When Co substituting for Al in rhombohedral lanthanum aluminate (R-3c, #167) (total spin moment of 3 μB in the -1 charge state and 2 μB in the -2 charge state) is calculated with HISS + one-dimensional multiphonon theory with HSE06 coupling (remark: depends on where the coupling is taken; such values missed their lab check badly, and real capture can be far faster), the σ_n (direct multiphonon, 300 K, q = -1) is 6.7e-21 cm².
When N substituting for O in bixbyite indium oxide (Ia-3, #206) (total spin moment of 0 μB in the +5 charge state and 1 μB in the +4 charge state) is calculated with DD-r2SCAN + one-dimensional multiphonon theory with HSE06 coupling (remark: it has rearranged away from the named sites; an unsure charge correction; the same atoms are lower as another defect; from an extrapolated curve; other routes probably dominate; depends on where the coupling is taken; such values missed their lab check badly, and real capture can be far faster), the σ_n (direct multiphonon, 300 K, q = +5) is 1e-18 cm².
When Au at a substitutional site neighboring S at a substitutional site in Si (silicon) (total spin moment of 1 μB in the 0 charge state and 0 μB in the -1 charge state) is calculated with DD-r2SCAN + one-dimensional multiphonon theory with HSE06 coupling (remark: such values missed their lab check badly, and real capture can be far faster), the σ_n (direct multiphonon, 300 K, q = 0) is 3.6e-15 cm².
We ran HSE06 + one-dimensional multiphonon theory on Ti substituting for Si neighboring a N monovacancy in beta-silicon nitride (P63/m, #176) (N site with 3 Si ligands, mean bond length 1.74 Å, net spin moment 0 μB when the charge is -1 and 1 μB when it is -2, metastable geometry at charge -1) (remark: other routes probably dominate; such values missed their lab check badly, and real capture can be far faster) and found that its σ_n (direct multiphonon, 300 K, q = -1) is 1.1e-22 cm², its σ_n (direct multiphonon, 150 K, q = -1) is 1e-23 cm², its σ_n (direct multiphonon, 450 K, q = -1) is 5.2e-22 cm², its C_n (300 K, direct multiphonon capture, defect charge q = -1 before capture) is 1.5e-15 cm³/s and its activation energy of the electron capture cross-section near 300 K, charge state -1 is 0.09 eV.
We ran HISS + one-dimensional multiphonon theory with HSE06 coupling on P substituting for Si neighboring Sn substituting for Si in α-quartz silica (P3221, #154) (total spin moment of 1 μB in the 0 charge state and 0 μB in the -1 charge state, with a metastable structure in the -1 charge state) (remark: such values missed their lab check badly, and real capture can be far faster) and found that its σ_n (direct multiphonon, 300 K, q = 0) is 1.6e-16 cm².
We ran HISS + one-dimensional multiphonon theory with HSE06 coupling on W substituting for Hf neighboring a H interstitial in ordered Hf0.5Zr0.5O2 (Pc, #7) (total spin moment of 2 μB in the +1 charge state and 1 μB in the 0 charge state, with a metastable structure in the 0 charge state) (remark: near or past the s-wave limit, so it only shows fast capture; such values missed their lab check badly, and real capture can be far faster) and found that its σ_n (direct multiphonon, 300 K, q = +1) is 1.6e-13 cm².
When Re substituting for Cd in CdTe (cadmium telluride) (total spin moment of 0 μB in the +1 charge state and 1 μB in the 0 charge state, with a metastable structure in the 0 charge state) is calculated with HISS + one-dimensional multiphonon theory with HSE06 coupling (remark: a lower electronic state was found; from an extrapolated curve; other routes probably dominate; such values missed their lab check badly, and real capture can be far faster), the σ_n (direct multiphonon, 300 K, q = +1) is 1.7e-16 cm².
We ran r2SCAN + one-dimensional multiphonon theory with HSE06 coupling on an O interstitial in AlN (aluminum nitride) (total spin moment of 1 μB in the +1 charge state and 0 μB in the 0 charge state) (remark: the same atoms are lower as another defect; such values missed their lab check badly, and real capture can be far faster) and found that its direct MPE hole capture cross section at 300 K (initial charge 0) is 2.1e-17 cm².
When Ge substituting for Ti in anatase (titanium dioxide) (total spin moment of 1 μB in the +1 charge state and 0 μB in the 0 charge state) is calculated with HSE06 + one-dimensional multiphonon theory (remark: the host also self-traps holes; from an extrapolated curve; such values missed their lab check badly, and real capture can be far faster), the direct MPE hole capture cross section at 300 K (initial charge 0) is 3.2e-15 cm², the direct MPE hole capture cross section at 150 K (initial charge 0) is 3.3e-15 cm², the direct MPE hole capture cross section at 450 K (initial charge 0) is 3.5e-15 cm², the C_p (300 K, direct multiphonon capture, defect charge q = 0 before capture) is 3.1e-08 cm³/s and the apparent activation energy E_σ for hole capture at charge 0, from the cross-section near 300 K is 0.00 eV.
When B substituting for Ga neighboring Ca substituting for Ga in GaN (gallium nitride) (total spin moment of 1 μB in the 0 charge state and 0 μB in the -1 charge state) is calculated with r2SCAN + one-dimensional multiphonon theory with HSE06 coupling (remark: from an extrapolated curve; near or past the s-wave limit, so it only shows fast capture; such values missed their lab check badly, and real capture can be far faster), the direct MPE hole capture cross section at 300 K (initial charge -1) is 5e-13 cm².
We ran r2SCAN + one-dimensional multiphonon theory with HSE06 coupling on Mg substituting for Hf neighboring a H interstitial in monoclinic hafnium oxide (P21/c, #14) (total spin moment of 1 μB in the 0 charge state and 0 μB in the -1 charge state) (remark: one charge is never the lowest (negative U); the host also self-traps holes; from an extrapolated curve; such values missed their lab check badly, and real capture can be far faster) and found that its direct MPE hole capture cross section at 300 K (initial charge -1) is 1.3e-16 cm².
When F substituting for O neighboring a Ga monovacancy in β-gallium oxide (C2/m, #12) (Ga site with 4 O neighbours at a mean 1.84 Å and O site with 3 Ga neighbours at a mean 1.91 Å, magnetic moment 2 μ_B at q = 0 and 1 μ_B at q = -1) is calculated with HSE06 + one-dimensional multiphonon theory (remark: the carrier changes its orbital on the way; from an extrapolated curve; other routes probably dominate; such values missed their lab check badly, and real capture can be far faster), the σ_n (direct multiphonon, 300 K, q = 0) is 2.5e-23 cm², the σ_n (direct multiphonon, 150 K, q = 0) is 3.7e-24 cm², the σ_n (direct multiphonon, 450 K, q = 0) is 1.4e-22 cm², the C_n (300 K, direct multiphonon capture, defect charge q = 0 before capture) is 5.6e-16 cm³/s and the activation energy of the electron capture cross-section near 300 K, charge state 0 is 0.10 eV.
We ran HSE06 + one-dimensional multiphonon theory on vanadium substituting for B in c-boron nitride (total spin moment of 0 μB in the +2 charge state and 1 μB in the +1 charge state) (remark: depends on where the coupling is taken; such values missed their lab check badly, and real capture can be far faster) and found that its direct MPE hole capture cross section at 300 K (initial charge +1) is 9.7e-24 cm², its direct MPE hole capture cross section at 150 K (initial charge +1) is 1.2e-24 cm², its direct MPE hole capture cross section at 450 K (initial charge +1) is 2.5e-23 cm², its C_p (300 K, direct multiphonon capture, defect charge q = +1 before capture) is 1.1e-16 cm³/s and its apparent activation energy E_σ for hole capture at charge +1, from the cross-section near 300 K is 0.07 eV.
We ran r2SCAN + one-dimensional multiphonon theory with HSE06 coupling on Tc substituting for Zn in ZnO (zinc oxide) (total spin moment of 2 μB in the +3 charge state and 1 μB in the +2 charge state) (remark: the spin is unsure; from an extrapolated curve; other routes probably dominate; depends on where the coupling is taken; such values missed their lab check badly, and real capture can be far faster) and found that its σ_n (direct multiphonon, 300 K, q = +3) is 2.3e-16 cm².
When a W interstitial in GaAs (gallium arsenide) (total spin moment of 2 μB in the +2 charge state and 1 μB in the +1 charge state) is calculated with HSE06 + one-dimensional multiphonon theory (remark: from an extrapolated curve; such values missed their lab check badly, and real capture can be far faster), the direct MPE hole capture cross section at 300 K (initial charge +1) is 8.3e-18 cm², the direct MPE hole capture cross section at 150 K (initial charge +1) is 3.2e-19 cm², the direct MPE hole capture cross section at 450 K (initial charge +1) is 3.7e-17 cm², the C_p (300 K, direct multiphonon capture, defect charge q = +1 before capture) is 1.3e-10 cm³/s and the apparent activation energy E_σ for hole capture at charge +1, from the cross-section near 300 K is 0.11 eV.
When F on O's site in wurtzite BeO (P63mc) (net spin 0 μB at charge +1 and 1 μB at charge 0) is calculated with r2SCAN + one-dimensional multiphonon theory with HSE06 coupling (remark: one charge is never the lowest (negative U); from an extrapolated curve; other routes probably dominate; near or past the s-wave limit, so it only shows fast capture; such values missed their lab check badly, and real capture can be far faster), the σ_n (direct multiphonon, 300 K, q = +1) is 4.5e-14 cm².
When Sc substituting for Si neighboring a C monovacancy in 4H-silicon carbide (on a hexagonal C lattice site and a quasi-cubic Si lattice site, total spin moment 0 μB in the -1 charge state and 1 μB in the -2 charge state) is calculated with DD-r2SCAN + one-dimensional multiphonon theory with HSE06 coupling (remark: the spin is unsure; a lower electronic state was found; such values missed their lab check badly, and real capture can be far faster), the σ_n (direct multiphonon, 300 K, q = -1) is 2.9e-18 cm².
We ran HISS + one-dimensional multiphonon theory with HSE06 coupling on Co on Al's site in α-Al2O3 (R-3c) (net spin 1 μB at charge +1 and 0 μB at charge 0) (remark: such values missed their lab check badly, and real capture can be far faster) and found that its direct MPE hole capture cross section at 300 K (initial charge 0) is 9.6e-16 cm².
When Hf substituting for In neighboring a F interstitial in monoclinic InGaZnO4 (IGZO) (P2/m, #10) (cation-ordered model, 6-fold O-coordinated In site, mean neighbour distance 2.19 Å, spin moment 1 μB at charge +1 and 0 μB at charge 0, higher-energy local minimum at charge +1) is calculated with DD-r2SCAN + one-dimensional multiphonon theory with HSE06 coupling (remark: one vibration describes it poorly; other routes probably dominate; such values missed their lab check badly, and real capture can be far faster), the σ_n (direct multiphonon, 300 K, q = +1) is 2.4e-18 cm².
When a vacancy of Sr in tetragonal SrTiO3 (I4/mcm) (net spin 1 μB at charge -1 and 0 μB at charge -2) is calculated with DD-r2SCAN + one-dimensional multiphonon theory with HSE06 coupling (remark: one charge is never the lowest (negative U); depends on the cell's size; may include a distortion of the host itself; from an extrapolated curve; other routes probably dominate; such values missed their lab check badly, and real capture can be far faster), the direct MPE hole capture cross section at 300 K (initial charge -2) is 4.4e-16 cm².
When Pd substituting for Sn in rutile tin dioxide (total spin moment of 0 μB in the 0 charge state and 1 μB in the -1 charge state) is calculated with r2SCAN + one-dimensional multiphonon theory with HSE06 coupling (remark: one charge would lose its carrier to a band; other routes probably dominate; such values missed their lab check badly, and real capture can be far faster), the direct MPE hole capture cross section at 300 K (initial charge -1) is 5.1e-21 cm².
We ran HSE06 + one-dimensional multiphonon theory on Sb substituting for Y in cubic yttrium oxide (Ia-3, #206) (Y site with 6 O ligands, mean bond length 2.28 Å, net spin moment 0 μB when the charge is 0 and 1 μB when it is -1, metastable geometry at charge 0) (remark: one charge is never the lowest (negative U); the carrier changes its orbital on the way; one vibration describes it poorly; from an extrapolated curve; such values missed their lab check badly, and real capture can be far faster) and found that its σ_n (direct multiphonon, 300 K, q = 0) is 8.2e-17 cm², its σ_n (direct multiphonon, 150 K, q = 0) is 5.3e-18 cm², its σ_n (direct multiphonon, 450 K, q = 0) is 2.5e-16 cm², its C_n (300 K, direct multiphonon capture, defect charge q = 0 before capture) is 1.3e-09 cm³/s and its activation energy of the electron capture cross-section near 300 K, charge state 0 is 0.08 eV.
We ran HSE06 + one-dimensional multiphonon theory on Mn substituting for Hf in hafnon (hafnium silicate) (total spin moment of 5 μB in the +2 charge state and 4 μB in the +1 charge state) (remark: the spin is unsure; one vibration describes it poorly; such values missed their lab check badly, and real capture can be far faster) and found that its direct MPE hole capture cross section at 300 K (initial charge +1) is 1.7e-23 cm², its direct MPE hole capture cross section at 450 K (initial charge +1) is 1.2e-21 cm², its C_p (300 K, direct multiphonon capture, defect charge q = +1 before capture) is 1e-16 cm³/s and its apparent activation energy E_σ for hole capture at charge +1, from the cross-section near 300 K is 0.31 eV.
When Pb substituting for Zr in baddeleyite (zirconia) (total spin moment of 0 μB in the 0 charge state and 1 μB in the -1 charge state) is calculated with r2SCAN + one-dimensional multiphonon theory with HSE06 coupling (remark: one charge is never the lowest (negative U); the host also self-traps holes; other routes probably dominate; such values missed their lab check badly, and real capture can be far faster), the direct MPE hole capture cross section at 300 K (initial charge -1) is 2.2e-23 cm².